ordered BaZr0.5Ti0.5O3 (space group P4mm, No. 99), Ta_Zr, site fraction 1/4 by DD-PBE0 (remark: doubtful: the run may have ended in a false, metastable or unconverged electronic or spin state) => net spin moment of the cell 0.250 μB, largest spin moment on one atom 0.032 μB
MgB2C2 (space group Pnnm), neutral C-on-B antisite, 60-atom cell by GGA-PBEsol (remark: doubtful: the moment doesn't fit the electron count, so bands are partly filled on this k-mesh) => net spin moment of the cell 0.555 μB, largest spin moment on one atom 0.072 μB